First-principles data

α-quartz SiO2 [P3221], Te on O's site, charge 0, atom: O with 2 Si at 1.61 to 1.62 Å, 4.9 Å from the defect by HSE06 ΔSCF on r2SCAN geometries (remark: such values missed their lab check) -> O 1s XPS chemical shift relative to the defect-free host -0.17 eV
bare m-HfO2(001) + 5.7 HF(ads)/nm² in a rearranged geometry, removal of one surface atom as HfF4(g), 1.05 nm² cell by RPBE//r2SCAN+rVV10 (remark: not checked against measurements; a rebuilt layer, which a real surface needn't reach; an upper bound) -> removal energy of the most easily removed site found, with surface species providing any ligands 2.74 eV
clean Ru(0001) surface, reaction RuCpEt(CO)2 → C9H9O2Ru* + H* (by C-H scission; RuCpEt(CO)2 = dicarbonyl(cyclopentadienyl)(ethyl)ruthenium) at a full inhibitor layer of butanethiol (bound by BuSH → C4H9S* + ½ H2; 5.7 per nm²), 1.57 nm² cell, gas at 10 Pa by transition-state theory on r2SCAN+rVV10 (remark: not checked against measurements; from a constrained structure, not a true saddle; the inhibitors move aside, over an unknown barrier; with estimated vibrations) -> Arrhenius activation energy Ea with the adsorbed state as initial state, T = 250 °C 4.92 eV, lg(A/s⁻¹) for the forward reaction of the adsorbed reactant, T = 250 °C 11.0, log10(k/s⁻¹) from the adsorbed state at 250 °C -36.4, log10 of the reaction probability at 250 °C -51.4
gas-phase dissociative electron attachment e⁻ + MoCp2(NH2) → MoCp2 + NH2⁻ by r2SCAN-D4//ωB97X-D3(BJ) (remark: not checked against measurements) -> thermodynamic threshold (T = 0 K) 1.77 eV
rhodium adatom on the (311) face of fcc rhodium, in a larger cell of 165 sites, ideal cut by PBEsol (remark: not checked against measurements) -> ΔEf (bulk reference) 0.48 eV
diamond (carbon), Al at an interstitial site by r2SCAN (remark: the spin is unsure; a lower state may be missing) -> number of unpaired spins in charge state +3 0.0, number of unpaired spins in charge state +2 1, number of unpaired spins in charge state +1 0.0, number of unpaired spins in charge state 0 1, number of unpaired spins in charge state -1 0.0, number of unpaired spins in charge state -2 1
Tl atom inserted into amorphous SiO2, Fermi level at mid-gap by DD-PBE0 on r2SCAN geometries (remark: not checked against measurements; a learned potential made the glass) -> lowest-energy charge state 1 e
rutile-type TiO2 with 1 Sn substituted for Ti per 8 formula units, (101) film clamped to the lattice of IrO2, space group P-1 by r2SCAN+rVV10 (remark: not checked against measurements; for one orientation of the dopants) -> ECoN(Sn) 6, maximum Sn displacement from the ideal position 0.00 Å, maximum O displacement from the ideal position 0.12 Å
InGaZnO4 in a low-density amorphous state at 4.75 g/cm³, Zn atom (neighbours O at 1.85, 1.90 and 1.94 Å; nearest metal Ga at 2.99 Å; 2.65 Å from the defect) at interstitial H (charge +1; as a hydroxyl; nearest metals Ga at 2.4 Å, Zn at 2.5 Å, Zn at 2.7 Å, Zn at 2.7 Å and Zn at 3.2 Å) by r2SCAN (remark: not checked against measurements; a learned potential made the glass; without the cell's charged background, about 0.2 eV higher per unit of positive charge; with the core hole its sign may differ) -> ΔEB(Zn 1s, initial state) with respect to the pristine-film Zn average 0.91 eV, initial-state zinc 1s core-electron binding energy minus that of the same atom without the defect 0.87 eV
CHF3 on the fluorinated β-Ga2O3(010) surface carrying 2.9 terminal and 8.7 bridging F atoms per nm², coverage 0.73 per nm², intact by r2SCAN+rVV10 (remark: not checked against measurements; the surface is metastable, as it has a lower form) -> adsorption energy (negative if bound) -0.66 eV
NiH(tmeda)Cl adsorbed on Ni(111), tmeda: tetramethylethylenediamine by rev-vdW-DF2 (remark: this method missed its lab check; some starts fell apart, so it may be short-lived) -> formation energy E_f with respect to solid nickel and gaseous CH4, NH3, HCl and H2 2.56 eV
aqueous cleavage of the Ge-Ge bond of GeH2(GeH3)-GeH3 (a cluster model of germanium) by HO2⁻ (keeping its O-O bond), 3 further explicit waters, etchant at 1 mol/L, direct path with no adduct by ωB97M-V/C-PCM//B3LYP-D4 (remark: this method missed its lab check; no saddle was found, so a constrained structure stands in for it; a structure keeps a stray imaginary mode) -> free energy of activation for step 1 (Ge-Ge bond rupture with Ge-O bond formation) relative to the separate reactants at 25 °C 93.7 kJ mol⁻¹